Calculated properties

With PET-OMat-S (machine-learned potential), we obtain for the Mo_{Cr} defect (site 2 of 2) in orthorhombic Cr₃C₂ (trichromium dicarbide) in Cmcm (1 of 18 replaced) an energy of substitution of 0.25 eV.
Calculations on trigonal C3 Si1 Ti1 W1 (11-20) in P3m1 (9.5-Å-thick slab) with r2SCAN+SOC yield a density of states N(E) averaged over approximately E_F ± 0.2 eV of 0.292 states/eV per atom.